crystal  space group  system  theory  remark  result
Ti₄SiBi₂  I4/mcm, no. 140  (101) facet, 4.4 Å thin film  r2SCAN  -  DOS within ~0.2 eV of E_F 1.189 states/eV per atom
TiRhCu2  I4/mmm  (100) surface, 7.1 Å film  WC  -  DOS within ~0.2 eV of E_F 0.637 states/eV per atom
NiAuSn2  Pmmn  -  r2SCAN  -  DOS within ~0.2 eV of E_F 0.411 states/eV per atom
LaC₈  P6/mmm, no. 191  (101̄1) facet, 6.3 Å thin film  r2SCAN+D3(BJ)  -  DOS within ~0.2 eV of E_F 0.159 states/eV per atom
Pd₃W  I4/mmm, no. 139  (100) facet, 7.7 Å thin film  r2SCAN  -  DOS within ~0.2 eV of E_F 0.697 states/eV per atom
Al₄ScY₅  P4/mmm, no. 123  (110) facet, 10.1 Å thin film  PBEsol  -  DOS within ~0.2 eV of E_F 0.961 states/eV per atom
RhZnYGe₂  I4̄m2, no. 119  (100) facet, 6.0 Å thin film  r2SCAN  doubtful  DOS within ~0.2 eV of E_F 0.510 states/eV per atom
LaIr2GeSi  I4mm  -  PBEsol  -  DOS within ~0.2 eV of E_F 0.386 states/eV per atom; G_Hill 98.81 GPa; VRH Young's modulus 244.6 GPa; elastic stiffness constant C11 292.2 GPa; elastic stiffness constant C12 125.1 GPa; elastic stiffness constant C13 92.75 GPa
Sn₂Au₂Sr₃  C2/m, no. 12  (001) facet, 15.1 Å thin film  optPBE-vdW  -  DOS within ~0.2 eV of E_F 0.831 states/eV per atom
PdCa₃Ba  -  thin (101̄0)-oriented layer, thickness ≈ 14 Å, indices referred to the ordered cell  HISS  -  DOS within ~0.2 eV of E_F 0.758 states/eV per atom
FeMoTi₂  P4/mmm, no. 123  (110) facet, 6.4 Å thin film  optPBE-vdW  -  DOS within ~0.2 eV of E_F 1.313 states/eV per atom; electron spin polarization in an energy window around E_F -8.63 %; maximum local spin moment 1.075 Bohr magnetons
Pt₃Ti₂  Cmcm, no. 63  (010) facet, 4.7 Å thin film  r2SCAN  -  DOS within ~0.2 eV of E_F 0.811 states/eV per atom
InPd₇Sb₂As₂  C2/m, no. 12  (100) facet, 8.1 Å thin film  r2SCAN+D3(BJ)-ATM  -  DOS within ~0.2 eV of E_F 0.365 states/eV per atom
Sc4PtIn3  P4/mmm  (110) surface, 4.6 Å film  PBEsol  doubtful  DOS within ~0.2 eV of E_F 0.884 states/eV per atom
Ni₂Zr₂Sc  P4/mbm, no. 127  (100) facet, 14.5 Å thin film  HSE12s  -  DOS within ~0.2 eV of E_F 0.707 states/eV per atom
Sn₆Co₆Ti  P6/mmm, no. 191  (101̄1) facet, 12.0 Å thin film  PBEsol  -  DOS within ~0.2 eV of E_F 1.009 states/eV per atom; electron spin polarization in an energy window around E_F -17.14 %; maximum local spin moment 1.042 Bohr magnetons
CrLaAs₂  R3̄m, no. 166  (112̄0) facet, 4.0 Å thin film  HSE06  -  DOS within ~0.2 eV of E_F 0.214 states/eV per atom; electron spin polarization in an energy window around E_F 97.98 %; maximum local spin moment 3.409 Bohr magnetons
AuLa₂Ge  -  thin (110)-oriented layer, slab thickness of about 10 Å, indexed in the ordered cell, La atoms nearest the surface replaced with Lu  HSE06  -  DOS within ~0.2 eV of E_F 0.671 states/eV per atom
ZnIrMnTi  -  thin (110)-oriented layer, ~8 Å thick  r2SCAN  doubtful  DOS within ~0.2 eV of E_F 0.433 states/eV per atom; electron spin polarization in an energy window around E_F 1.60 %; maximum local spin moment 3.855 Bohr magnetons
ZrRhAg2  I4/mmm  (100) surface, 3.8 Å film  HSE06  -  DOS within ~0.2 eV of E_F 0.505 states/eV per atom
Mn2Co4Ga2C  -  (101) film, about 8 Å thick (on the ordered crystal's own axes), with Fe for the outermost Co  HSE06  -  DOS within ~0.2 eV of E_F 0.207 states/eV per atom; electron spin polarization in an energy window around E_F 4.89 %; maximum local spin moment 3.556 Bohr magnetons
Y5SiSe5  C2/m  (100) surface, 12.1 Å film  HISS  -  DOS within ~0.2 eV of E_F 0.246 states/eV per atom
NiBiTe  Pmn21  -  rVV10  -  DOS within ~0.2 eV of E_F 0.613 states/eV per atom
WNb₂CN₂  P6̄m2, no. 187  (112̄0) facet, 7.3 Å thin film  r2SCAN  -  DOS within ~0.2 eV of E_F 0.512 states/eV per atom